DFT results

| formula | symmetry | theory | remark | result |
|---|---|---|---|---|
| NiTe | R3m | r2SCAN meta-GGA | - | NN Ni–Te separation 2.55 Å |
| LaAtBr | Cmcm | r²SCAN+rVV10 | - | hyperbolic bandwidth 0.40 eV; interband ε_2 averaged over 800–2500 nm 3.8 |
| Rb₄Y₃InO₈ | R-3m | r2SCAN meta-GGA | - | volume 16.7 Å³/atom |
| Ca₃Ni₂V₃O₁₂ | I-42d | r²SCAN+U | - | mean Ca Bader volume 11.4 Å³; mean Ni Bader volume 8.8 Å³; mean V Bader volume 7.7 Å³; mean O Bader volume 13.5 Å³ |
| Ta₂PtTe₇ | C2/m | r²SCAN+rVV10 | - | mean net atomic charge of Pt from Bader analysis -0.61 e; mean net atomic charge of Ta from Bader analysis 1.41 e; mean net atomic charge of Te from Bader analysis -0.31 e |
| Sr₂Mg₂Ga | C2/c | r2SCAN meta-GGA | - | hyperbolic bandwidth 0.00 eV; interband ε_2 averaged over 800–2500 nm 37 |
| MnCoSi2 | P4/mmm | r2SCAN meta-GGA | - | elastic stiffness C11 419 GPa; elastic stiffness C12 187 GPa; elastic stiffness C13 156 GPa; elastic stiffness C33 441 GPa; elastic stiffness C44 108 GPa; elastic stiffness C66 171 GPa |
| Ca₂Ir₄ZnGa₃ | P-4m2 | r2SCAN meta-GGA | - | ε_2 at 0.5 eV excluding the intraband (Drude) term 63; ε_2 at 0.75 eV excluding the intraband (Drude) term 49; ε_2 at 1 eV excluding the intraband (Drude) term 37; ε_2 at 1.25 eV excluding the intraband (Drude) term 26; ε_2 at 1.5 eV excluding the intraband (Drude) term 27; ε_2 at 2 eV excluding the intraband (Drude) term 21 |
| Pd2Au3In2 | C2/m | r2SCAN meta-GGA | - | elastic stiffness C44 36.7 GPa; elastic stiffness C55 29.3 GPa; elastic stiffness C66 45.9 GPa; elastic stiffness C15 -16.4 GPa; elastic stiffness C25 3.7 GPa; elastic stiffness C35 5.4 GPa |
| MgAg2Au5 | I4/mmm | r2SCAN meta-GGA | metallic, and in good metals electrons carry most of the heat | Pugh's ductility index (B/G) 4.15; longitudinal wave speed c_L 3.38 km/s; v_t 1.44 km/s; average elastic wave velocity v_m 1.63 km/s; Debye characteristic temperature 188 K; minimum phonon thermal conductivity 0.52 W/mK |
| CaNiGeH | P4/nmm | r2SCAN meta-GGA | - | NN Ca–H separation 2.31 Å; NN Ni–Ge separation 2.32 Å |
| Ti4AgN2 | Cmcm | r2SCAN meta-GGA | - | volume-specific absorption cross-section σ_abs/V of a small sphere in H₂O (400–700 nm) 16 μm²/μm³; volume-specific absorption cross-section σ_abs/V of a small sphere in H₂O (700–1350 nm) 5.0 μm²/μm³ |